Calculated properties

The reaction C2H3O2* + H2O → AcOH + OH* at a full inhibitor layer of acetic acid (bound by AcOH + OH* → C2H3O2* + H2O; 0.7 per nm²) on methylated amorphous SiO2 (a model of SiOCH), with 2.8 Si-CH3 and 1.4 OH per nm² (1.45 nm² cell, gas at 10 Pa) was studied in transition-state theory on HSE06-D3(BJ)//r2SCAN+rVV10 (remark: r2SCAN+rVV10 missed its lab check on layers' densities and losses; one patch of a glass that a learned potential made; the slab may have a lower form), where its Arrhenius activation energy at 250 °C, relative to the adsorbed state equals 0.46 eV, its decadic logarithm of the rate coefficient in s⁻¹ for reaction out of the adsorbed state at 250 °C equals 5.7, its log10 of the reverse rate constant in s⁻¹ at 250 °C equals 6.9 and its lg of the reactive collision probability at the surface at 250 °C equals -5.7.